First-principles data

| Compound | Space group | Case | Theory | Remark | Result | observed |
|---|---|---|---|---|---|---|
| LaSc2Ga3 | P4/mmm | -0.8% biaxial strain parallel to (001) | HSE06 | - | electronic DOS in a window of about ±0.2 eV centered on the Fermi energy 0.360 states/eV per atom; total energy per atom referenced to zero strain 0.916 meV atom⁻¹; average in-plane normal stress (+ tensile, − compressive) -0.885 GPa | - |
| CaIn4Sb2 | R-3m | - | HSE06 | - | electronic DOS in a window of about ±0.2 eV centered on the Fermi energy 0.527 states/eV per atom | - |
| MoPt | P21/m | - | PBEsol | - | electronic DOS in a window of about ±0.2 eV centered on the Fermi energy 0.847 states/eV per atom; direction-averaged Drude plasma frequency 6.103 eV; direction-averaged ρλ 6.919 10⁻¹⁶ Ω m² | - |
| RuCo2Al3 | P4/mmm | - | PBEsol | - | electronic DOS in a window of about ±0.2 eV centered on the Fermi energy 0.427 states/eV per atom; direction-averaged Drude plasma frequency 4.310 eV; basal-plane Drude plasma energy ħω_p 4.604 eV; c-axis Drude plasma frequency 3.651 eV; direction-averaged ρλ 14.43 10⁻¹⁶ Ω m²; product of resistivity and electron mean free path in the ab plane 12.78 10⁻¹⁶ Ω m² | - |
| Hf3C2N | P-3m1 | under +3.6% shear between [0001] and [1-100] | r2SCAN | - | electronic DOS in a window of about ±0.2 eV centered on the Fermi energy 0.149 states/eV per atom; total energy per atom referenced to zero strain 9.968 meV atom⁻¹; shearing stress 7.427 GPa | - |
| 1T-HfTe2 | P-3m1 | - | HSE06+D3(BJ) | - | electronic DOS in a window of about ±0.2 eV centered on the Fermi energy 0.173 states/eV per atom; average band velocity magnitude at EF 4.543 10⁵ m/s | - |
| Hf3ZrGa2C2 | P3m1 | - | SCAN | - | electronic DOS in a window of about ±0.2 eV centered on the Fermi energy 0.281 states/eV per atom | - |
| Zr2VZn | P4/mmm | lattice parameters set to Ti2VZn values | PBEsol | - | electronic DOS in a window of about ±0.2 eV centered on the Fermi energy 0.978 states/eV per atom; average band velocity magnitude at EF 3.323 10⁵ m/s; direction-averaged Drude plasma frequency 5.366 eV; basal-plane Drude plasma energy ħω_p 5.732 eV; c-axis Drude plasma frequency 4.545 eV; direction-averaged ρλ 7.260 10⁻¹⁶ Ω m² | - |
| LuIrSi3 | I4mm | - | HSE06 | - | electronic DOS in a window of about ±0.2 eV centered on the Fermi energy 0.193 states/eV per atom; G_VRH 65.96 GPa; Hill-averaged Young's modulus 172.1 GPa; single-crystal elastic constant C11 233.0 GPa; single-crystal elastic constant C12 76.81 GPa; single-crystal elastic constant C13 110.4 GPa | - |
| Sc3Ir2Ag | P4/mmm | - | AM05 | doubtful | electronic DOS in a window of about ±0.2 eV centered on the Fermi energy 0.445 states/eV per atom | - |
| ScAg2Zn3 | P6/mmm | - | TM | - | electronic DOS in a window of about ±0.2 eV centered on the Fermi energy 0.458 states/eV per atom | - |
| Ta2Pt | I4/mmm | - | N12 | - | electronic DOS in a window of about ±0.2 eV centered on the Fermi energy 0.973 states/eV per atom; average band velocity magnitude at EF 3.813 10⁵ m/s; single-crystal elastic constant C11 352.3 GPa; single-crystal elastic constant C12 167.3 GPa; single-crystal elastic constant C13 183.4 GPa; single-crystal elastic constant C33 390.8 GPa | - |
| PbGe3 | R3m | lattice parameters set to SnGe3 values | optB86b-vdW | - | electronic DOS in a window of about ±0.2 eV centered on the Fermi energy 0.134 states/eV per atom | - |
| CaPd2Sn | R-3m | uniaxial [1-100] strain of +1.5% | MVS | - | electronic DOS in a window of about ±0.2 eV centered on the Fermi energy 0.480 states/eV per atom; average band velocity magnitude at EF 7.400 10⁵ m/s | - |
| Ge2SiC | P-4m2 | P = 3 GPa | r2SCAN | - | electronic DOS in a window of about ±0.2 eV centered on the Fermi energy 0.040 states/eV per atom | - |
| TiAgCu4 | F-43m | under +3% shear between [001] and [110] | r2SCAN+SOC | - | electronic DOS in a window of about ±0.2 eV centered on the Fermi energy 0.655 states/eV per atom; total energy per atom referenced to zero strain 2.989 meV atom⁻¹; shearing stress 2.371 GPa | - |
| AlScCu2O2Te2 | P4mm | - | AM05+U | - | electronic DOS in a window of about ±0.2 eV centered on the Fermi energy 0.237 states/eV per atom | - |
| Ti3Ni3GeSi2 | P-62m | - | HSE06 | - | electronic DOS in a window of about ±0.2 eV centered on the Fermi energy 0.369 states/eV per atom | - |
| W3Rh5 | Amm2 | P = 6 GPa | v2-sregTM | - | electronic DOS in a window of about ±0.2 eV centered on the Fermi energy 0.779 states/eV per atom | - |
| Fe3Ga | Immm | -1% uniaxial strain along [010] | SCAN | - | electronic DOS in a window of about ±0.2 eV centered on the Fermi energy 0.499 states/eV per atom; average band velocity magnitude at EF 4.477 10⁵ m/s; spin polarisation of the electronic states near the Fermi level -36.33 %; maximum spin magnetic moment on a single atom 2.631 μ_B | unstrained Fe3Ga (Fm-3m): ordered moment 1.5 μB (for Fe, 298 K, site A) |
| MnRu4Ga3 | R-3m | on the lattice of MnCo4Ga3 | r2SCAN+rVV10 | - | electronic DOS in a window of about ±0.2 eV centered on the Fermi energy 0.559 states/eV per atom; spin polarisation of the electronic states near the Fermi level 27.30 %; maximum spin magnetic moment on a single atom 2.610 μ_B | - |
| PdNi2Ga | P4/mmm | - | r2SCAN+rVV10 | - | electronic DOS in a window of about ±0.2 eV centered on the Fermi energy 0.600 states/eV per atom; average band velocity magnitude at EF 3.169 10⁵ m/s; spin polarisation of the electronic states near the Fermi level -64.42 %; maximum spin magnetic moment on a single atom 0.475 μ_B | - |
| TiAu4 | I4/m | - | HSE06 | - | electronic DOS in a window of about ±0.2 eV centered on the Fermi energy 0.336 states/eV per atom | - |
| Ta3In | P4/mmm | - | LDA | - | electronic DOS in a window of about ±0.2 eV centered on the Fermi energy 0.573 states/eV per atom; average band velocity magnitude at EF 3.549 10⁵ m/s | - |
| SrNiSnN | P4/nmm | - | LDA | doubtful | electronic DOS in a window of about ±0.2 eV centered on the Fermi energy 0.273 states/eV per atom | - |
| YPb2 | Cmcm | +0.75% biaxial strain in the (100) plane | LDA | - | electronic DOS in a window of about ±0.2 eV centered on the Fermi energy 0.488 states/eV per atom | - |
| Cd5SSe2Te2 | I4mm | - | LDA+SOC | - | electronic DOS in a window of about ±0.2 eV centered on the Fermi energy 0.255 states/eV per atom | - |
| Mo2Ga | I4/mmm | - | r2SCAN-L | - | electronic DOS in a window of about ±0.2 eV centered on the Fermi energy 0.854 states/eV per atom; average band velocity magnitude at EF 3.368 10⁵ m/s | - |
| ZrAgGa2 | P4/mmm | P = 4.5 GPa | r2SCAN+SOC | - | electronic DOS in a window of about ±0.2 eV centered on the Fermi energy 0.322 states/eV per atom; average band velocity magnitude at EF 6.873 10⁵ m/s | - |
| LaScNi2Al2 | P-3m1 | - | LDA | - | electronic DOS in a window of about ±0.2 eV centered on the Fermi energy 0.777 states/eV per atom | - |
| Sr2Ge3Al | P-6m2 | - | PBEsol | doubtful | electronic DOS in a window of about ±0.2 eV centered on the Fermi energy 0.428 states/eV per atom | - |
| Al2Si | P4/nmm | - | LDA+SOC | - | electronic DOS in a window of about ±0.2 eV centered on the Fermi energy 0.416 states/eV per atom | - |